Within HSE06, germanium at the nitrogen position in wurtzite GaN (charge +1, spin 1, about C3v symmetry, nucleus: Ga with 4 N at 1.94 to 1.96 Å, 3.75 Å from the atom with the most spin, mean of 3 alike) (remark: the isotropic part lacks core polarization) is found to have a gallium-69 hyperfine parameter along the principal axis of weakest coupling of -8.14 MHz, a middle principal value of A(⁶⁹Ga) by magnitude of -8.73 MHz and a gallium-69 hyperfine parameter along the principal axis of strongest coupling of -9.07 MHz.